Simulation summary

At the r²SCAN+rVV10 level, the (102) surface of AgCuInGaTe4 in I-4 shows a specific surface energy of 0.47 J m⁻².
At the r²SCAN+rVV10 level, 1T-CrS₂ shows a mass density of 3.73 g/cc, a decomposition energy ΔE_d (compound minus competing phases) of 120 meV per atom, an E_coh per atom of 4.06 eV per atom and an electronic DOS g(E_F) of 0.52 per eV per atom.
According to hybrid DFT (HSE06), the yttrium molybdenum oxide Y₄Mo₄O₁₁ in No. 55 has a computed smallest direct gap of 0.73 eV.
According to DFT (r2SCAN), the Mg-Rh compound Mg₂Rh in No. 139 has an average volume per atom of 16.8 A^3/atom.
According to DFT (r2SCAN), the (10-17) surface of Y4Rh9Si5 in R-3m has an electron work function of 3.73 eV.
At the DFT (r2SCAN) level, V_Mg⁰ in Mg₅SeS₄ in No. 139 (Mg-rich regime) shows a defect formation enthalpy ΔH_f of 5.25 eV.
At the hybrid DFT (HSE06) level, the magnesium zinc oxide Mg₂ZnO₃ in No. 63 shows a net spin moment of 0.00 μB per atom.
According to DFT (r2SCAN), the (001) surface of CaZr2Ir2 in I4/mmm has an electron work function of 2.21 eV.
According to r²SCAN+rVV10, the Li-Ir compound Li₄Ir in No. 124 has a flatness of the equilibrium crystal shape of 1 and a contribution of {001} to the surface area of the equilibrium crystal shape (ECS) of 0.0 %.
According to derived from HSE06, and from the study of self-trapping (r²SCAN, with the carrier's self-interaction removed), with any spin-orbit correction, the gallium aluminum sulfide GaAlS₃ in No. 9 has a computed E_g (incl. any SOC shift) − STH level depth of 2.64 eV.
At the r²SCAN+rVV10 level, the (022̄1) surface of paraelectric LiNbO₃ (remark: perhaps lowered by a distortion) shows a specific surface energy of 1.23 J m⁻².
According to hybrid DFT (HSE06), La2InTe in P4/mmm has a computed E_g of 0.00 eV.
At the DFT (r2SCAN) level, Pᵢ in La-Ni-Cu compound La₃Ni₂Cu₃ in No. 63 (remark: with one Cu atom pushed out of its site, with the framework broken) shows a binding energy of an extra phosphorus atom to the host lattice of 2.16 eV.
At the DFT (r2SCAN) level, HfTiW4 in F-43m shows an average volume per atom of 17.6 A^3/atom.
According to hybrid DFT (HSE06), a neutral O vacancy in cubic LaAlO3 in Pm-3m has a net moment change per monovacancy (ΔM_vac) of 0.00 μB.
At the r²SCAN, from the Fermi surface level, CaNi2Al in Pmma shows an average plasma frequency of 4.37 eV.
According to DFT (r2SCAN), double perovskite Sr₂CoTeO₆ has a mass density of 6.06 g/cc, a decomposition energy ΔE_d (compound minus competing phases) of 11 meV per atom and an E_coh per atom of 4.90 eV per atom.
According to DFT (r2SCAN), GaSi₃C₃N in No. 6 has a net spin moment of 0.00 μB per atom.
According to DFT (r2SCAN), the (001) surface of Nb-Mo-Os compound Nb₆Mo₅Os in No. 71 has a specific surface energy of 2.80 J m⁻².
According to r²SCAN+rVV10, the (041) surface of YReB4 in Pbam has an electron work function of 4.03 eV.
According to G0W0 with spin-orbit coupling, Ba3SiS5 in Pnma has a computed E_g of 4.45 eV.
According to DFT (r2SCAN), Ba6Mg23 in Fm-3m has a heat of formation of -0.08 eV per atom.
At the PBE0 level, V_O⁰ in bismuth aluminum oxide Bi₃Al₅O₁₂ in No. 230 shows a net moment change per monovacancy (ΔM_vac) of 0.00 μB.
At the r²SCAN+rVV10 level, Znᵢ in Ga₄SnSb₂Te in No. 121 (remark: with one Ga atom pushed out of its site, with the framework broken) shows a binding energy of an extra zinc atom to the host lattice of -1.33 eV.